Calculated properties

compound & symmetry & theory & remark & incompressibility [GPa] & observed \\
\hline
NiTi2S2Se2 & #8 & PET-OMat-S (machine-learned potential) & - & 80 & - \\
Ba2ScSbS6 & #225 & PET-OMat-S (machine-learned potential) & - & 58 & - \\
MnFe2PdNi8 & #99 & PET-OMat-S (machine-learned potential) & - & 143 & - \\
VNbO4 & #51 & MACE-MPA-0 (machine-learned potential) & - & 94 & - \\
Fe2Co2Ni & #160 & SevenNet-0 (machine-learned potential) & - & 104 & - \\
Ga4TeSe3 & #156 & PET-OMat-S+D3(BJ) (machine-learned potential) & - & 30 & - \\
InN & #187 & GFN1-xTB (tight binding) & doubtful: the cell is unstable against strain in DFT & 106 & InN (wurtzite, P63mc): bulk modulus = 140 GPa (300 K, adiabatic, derived from measured elastic constants) \\
SrCaZr2O6 & #65 & SevenNet-0+D3(BJ) (machine-learned potential) & - & 152 & - \\